[rev-vdW-DF2] Sb₂Ga₃BP₆ [Pmm2, No. 25]: N(E) within ~0.4 eV of E_F = 0.148 states/eV per atom